DFT results

With PBEsol, we obtain for rhombohedral Zr2Ta3Cr (R-3m, no. 166) (uniaxial [1-100] strain of +2.4%) a density of states within about 0.2 eV of the Fermi level of 1.487 states/eV per atom, an energy relative to the unstrained cell of 4.508 meV/atom and a uniaxial stress, positive in tension of 3.485 GPa.
Calculations on tetragonal Hf8Pt (I4/mmm, no. 139) with r²SCAN yield a density of states within about 0.2 eV of the Fermi level of 1.301 states/eV per atom.
Calculations on tetragonal NbNi2Fe (P4/mmm, no. 123) with MS1 yield a density of states within about 0.2 eV of the Fermi level of 0.864 states/eV per atom, a mean Fermi velocity of 2.767 10⁵ m/s, a spin polarisation near the Fermi level of -52.59 % and a largest spin moment on one atom of 2.365 μB.
Calculations on MgCdSn2O4 (Cmmm) (on the lattice of MgCdZn2O4) with r²SCAN yield a density of states within about 0.2 eV of the Fermi level of 0.252 states/eV per atom.
Experimentally, CoPt3 (Cu3Au type, Pm-3m) has an ordered moment of 1.64 μB (for Co, atomically ordered). With HSE06, we obtain for tetragonal CoPt3 (P4/nmm, no. 129) (remark: doubtful: it relaxed to a cell whose proportions differ from the given one's by over 8%) a density of states within about 0.2 eV of the Fermi level of 0.664 states/eV per atom, a spin polarisation near the Fermi level of -64.90 % and a largest spin moment on one atom of 2.265 μB.
Calculations on Heusler TiPd2Al (Fm-3m) with PBEsol yield a density of states within about 0.2 eV of the Fermi level of 0.840 states/eV per atom and a mean Fermi velocity of 3.030 10⁵ m/s.
With r²SCAN, we obtain for tetragonal Y3Pd2Mg (P4/mmm, no. 123) (at the lattice parameters of Y3Pd2Al) a density of states within about 0.2 eV of the Fermi level of 0.657 states/eV per atom.
With PBEsol, we obtain for trigonal CdSb2 (P-3m1, no. 164) a density of states within about 0.2 eV of the Fermi level of 0.417 states/eV per atom, a shear modulus (Hill average) of 20.37 GPa, a Young's modulus (Hill average) of 53.92 GPa, an energy relative to the I4122 structure of 35.77 meV/atom, a Poisson's ratio (Hill average) of 0.324 and a longitudinal speed of sound in a polycrystal of 3.278 km/s.
Calculations on SrC6 (Pm-3m) (on the lattice of SrB6) with optB88-vdW yield a density of states within about 0.2 eV of the Fermi level of 0.430 states/eV per atom.
With LDA, we obtain for tetragonal UMn2Ge2 (I4/mmm, no. 139) (remark: doubtful: the average over energy may be far from the value at the Fermi level itself, and can even change the other way) a density of states within about 0.2 eV of the Fermi level of 1.875 states/eV per atom.
Calculations on tetragonal MoCu8 (I4/mmm, no. 139) with vdW-DF3-opt1 (remark: doubtful: the cells may differ in a second way, such as a distortion that only some of them made, so their differences needn't come from the stated change) yield a density of states within about 0.2 eV of the Fermi level of 0.492 states/eV per atom.
With PBEsol, we obtain for monoclinic Ta4InGa (C2/m, no. 12) ((001) in-plane biaxial strain of +1%) a density of states within about 0.2 eV of the Fermi level of 0.815 states/eV per atom, an energy relative to the unstrained cell of 1.793 meV/atom and a mean in-plane stress, positive in tension of 1.645 GPa.